First-principles data

Formula	Space group	Case	Theory	Remark	Result
MnCo2Se6	C2/m	-	rVV10	-	density of electronic states g(E) within roughly 0.2 eV on either side of the Fermi level 0.532 states/eV per atom; spin polarisation near the Fermi level 0.39 %; G_VRH 20.46 GPa; Hill Young's modulus E_H 54.23 GPa; maximum local spin moment 2.821 μB; Poisson's ratio (Hill) 0.325
LaNiBN	P4/nmm, #129	(100) surface, d_slab = 5.6 Å	WC	doubtful	density of electronic states g(E) within roughly 0.2 eV on either side of the Fermi level 0.496 states/eV per atom
WC-type HfS	P-6m2	(11-20) surface, 8.4 Å film	GGA-PBEsol	-	density of electronic states g(E) within roughly 0.2 eV on either side of the Fermi level 0.745 states/eV per atom
HfBiTe	R3̄m, #166	two-dimensional structure, 3 layers thick	rev-vdW-DF2	-	density of electronic states g(E) within roughly 0.2 eV on either side of the Fermi level 0.457 states/eV per atom
GaAl₅	P6̄m2, #187	(112̄0) surface, d_slab = 5.7 Å	optB88-vdW	-	density of electronic states g(E) within roughly 0.2 eV on either side of the Fermi level 0.385 states/eV per atom
Nb₂Sn₃	Cmce, #64	(110) surface, d_slab = 11.2 Å	HSE	-	density of electronic states g(E) within roughly 0.2 eV on either side of the Fermi level 0.390 states/eV per atom
PrCo₂Si₂	I4/mmm, #139	(100) surface, d_slab = 3.9 Å	GGA-PBEsol	-	density of electronic states g(E) within roughly 0.2 eV on either side of the Fermi level 1.322 states/eV per atom; spin polarisation near the Fermi level 64.44 %; maximum local spin moment 1.133 μB
LaCo4B4	P42/n	(001) surface, 3.8 Å film	GGA-PBEsol	-	density of electronic states g(E) within roughly 0.2 eV on either side of the Fermi level 0.725 states/eV per atom
La₂Sb	Pnma, #62	(001) surface, d_slab = 10.5 Å	r²SCAN	-	density of electronic states g(E) within roughly 0.2 eV on either side of the Fermi level 1.108 states/eV per atom
Mg₄In₂N	I4₁/amd, #141	(110) surface, d_slab = 7.7 Å	r2SCAN+rVV10	doubtful	density of electronic states g(E) within roughly 0.2 eV on either side of the Fermi level 0.386 states/eV per atom
Co₂NiAl₄	R3m, #160	(112̄0) surface, d_slab = 4.1 Å	r²SCAN	-	density of electronic states g(E) within roughly 0.2 eV on either side of the Fermi level 0.525 states/eV per atom; maximum local spin moment 1.746 μB
Ir₃Co	I4/mmm, #139	-	GGA-PBEsol	-	density of electronic states g(E) within roughly 0.2 eV on either side of the Fermi level 1.190 states/eV per atom; average electron speed at the Fermi level 4.254 10⁵ m/s; spin polarisation near the Fermi level 2.27 %; maximum local spin moment 1.010 μB
SrPtIn₄	Cmcm, #63	(110) surface, d_slab = 4.4 Å	GGA-PBEsol	-	density of electronic states g(E) within roughly 0.2 eV on either side of the Fermi level 0.698 states/eV per atom
CaAuAl₂	Cmcm, #63	(001) surface, d_slab = 14.0 Å	HSEsol	-	density of electronic states g(E) within roughly 0.2 eV on either side of the Fermi level 0.470 states/eV per atom
Y₂Pt₆P	R3̄m, #166	(0001) surface, d_slab = 5.7 Å	N12	doubtful	density of electronic states g(E) within roughly 0.2 eV on either side of the Fermi level 0.334 states/eV per atom
In₂AlSb₃	Cmc2₁, #36	(100) surface, d_slab = 8.9 Å	MS0	-	density of electronic states g(E) within roughly 0.2 eV on either side of the Fermi level 0.395 states/eV per atom
Cu6Al	R-3m	(11-20) surface, 5.2 Å film	HISS	-	density of electronic states g(E) within roughly 0.2 eV on either side of the Fermi level 0.278 states/eV per atom
Hf2S3	C2/m	(010) surface, 21.2 Å film	HSE	-	density of electronic states g(E) within roughly 0.2 eV on either side of the Fermi level 0.261 states/eV per atom
HfTiNbPd	P4mm, #99	(110) surface, d_slab = 9.2 Å	HSE	-	density of electronic states g(E) within roughly 0.2 eV on either side of the Fermi level 0.818 states/eV per atom
La₅RuTe₄	I4/m, #87	-	vdW-DF3-opt2	-	density of electronic states g(E) within roughly 0.2 eV on either side of the Fermi level 0.824 states/eV per atom
NbPt₃Al₂	P4/mmm, #123	-	HSE	-	density of electronic states g(E) within roughly 0.2 eV on either side of the Fermi level 0.329 states/eV per atom
Ti6RuCu5	Cmm2	(010) surface, 13.1 Å film	LDA	-	density of electronic states g(E) within roughly 0.2 eV on either side of the Fermi level 0.844 states/eV per atom
U₂N₂Te	I4/mmm, #139	(101) surface, d_slab = 3.7 Å	r²SCAN	-	density of electronic states g(E) within roughly 0.2 eV on either side of the Fermi level 0.289 states/eV per atom; spin polarisation near the Fermi level 100 %; maximum local spin moment 1.548 μB
TiMoReS₆	Cm, #8	-	HSEsol	-	density of electronic states g(E) within roughly 0.2 eV on either side of the Fermi level 0.111 states/eV per atom
NbCrSi	P6̄2m, #189	(101̄0) surface, d_slab = 5.7 Å	GGA-PBEsol	-	density of electronic states g(E) within roughly 0.2 eV on either side of the Fermi level 0.856 states/eV per atom; spin polarisation near the Fermi level 1.90 %; maximum local spin moment 1.738 μB
Nb₃In	P4/mmm, #123	(110) surface, d_slab = 4.8 Å	HSE	-	density of electronic states g(E) within roughly 0.2 eV on either side of the Fermi level 0.957 states/eV per atom
CaNi₄Sn₂	I4/mcm, #140	(101) surface, d_slab = 5.4 Å	r²SCAN	-	density of electronic states g(E) within roughly 0.2 eV on either side of the Fermi level 0.758 states/eV per atom
Ni₂ZrGe₂	I4/mmm, #139	(100) surface, d_slab = 7.6 Å	r²SCAN	-	density of electronic states g(E) within roughly 0.2 eV on either side of the Fermi level 0.896 states/eV per atom
MgScNi	-	film, in (001) orientation,, thickness ≈ 8 Å, indices referred to the ordered cell	MS-PBEl	-	density of electronic states g(E) within roughly 0.2 eV on either side of the Fermi level 0.873 states/eV per atom
Ni	R3̄m, #166	(0001) surface, d_slab = 12.0 Å	BEEF-vdW	-	density of electronic states g(E) within roughly 0.2 eV on either side of the Fermi level 1.795 states/eV per atom; spin polarisation near the Fermi level -82.40 %; maximum local spin moment 0.679 μB
CaNiPN	P4/nmm, #129	(100) surface, d_slab = 9.0 Å	r²SCAN	-	density of electronic states g(E) within roughly 0.2 eV on either side of the Fermi level 0.427 states/eV per atom
Ti₃Nb₂C₂N₃	I4/mmm, #139	(001) surface, d_slab = 10.8 Å	r²SCAN	-	density of electronic states g(E) within roughly 0.2 eV on either side of the Fermi level 0.362 states/eV per atom